First-principles data

With DFT (r2SCAN), we obtain for orthorhombic GaB [Cccm] an average volume per atom of 13.7 Å³/atom. Calculations on triclinic Pb2ZrO5 [P-1] with r2SCAN+rVV10 yield an average volume per atom of 14.3 Å³/atom. Calculations on trigonal germanium nitride(21-30) [P31c] with DFT (r2SCAN) (remark: may be polar) yield a surface energy γ of 2.17 J/m2. With r2SCAN+U, we obtain for FeRhO3 [R3m] a net magnetization after relaxing the spin orientations of 0.00 T and a net moment per magnetic atom from an unconstrained noncollinear calculation of 0.00 μ_B. Calculations on cubic CaCu3Re4O12 [Im-3] with r2SCAN+U yield an average volume per atom of 10.6 Å³/atom. With DFT (r2SCAN), we obtain for Ti2NbCdC2 [P63/mmc] a net spin moment of 0.00 μ_B/atom. With r2SCAN+rVV10, we obtain for NbCuAu3As3 [C2/m] a volumetric mass density of 11.43 g cm⁻³, an energy above the convex hull of competing phases of 59 meV/atom, an atomization energy per atom of 4.14 eV/atom and a density of states at the Fermi energy of 0.19 per eV per atom. With DFT (r2SCAN), we obtain for orthorhombic BaCu3NbO5 [P2221] a volumetric mass density of 5.65 g cm⁻³, an energy above the convex hull of competing phases of 52 meV/atom and an atomization energy per atom of 5.37 eV/atom. Calculations on Co3PdSb4 [P63/mmc] with DFT (r2SCAN) yield a highest magnetic moment on any atom of 1.05 μ_B, a spontaneous magnetization of 0.00 T, a spin polarization ratio at the Fermi energy (absolute value) of 0.00 % and an energy advantage of parallel spin alignment over the best alternative arrangement of -17 meV per magnetic atom. Calculations on Co3RhIrPt [R3] with DFT (r2SCAN) yield a highest magnetic moment on any atom of 2.17 μ_B, a spontaneous magnetization of 1.16 T, a spin polarization ratio at the Fermi energy (absolute value) of 53 % and an energy advantage of parallel spin alignment over the best alternative arrangement of 133.5 meV per magnetic atom. Calculations on Cu2ZrO4 [I41/a] with DFT (r2SCAN) yield a net spin moment of 0.00 μ_B/atom. Calculations on Co2MnO4 [P4122] with r2SCAN+U yield a formation energy of -1.58 eV/atom.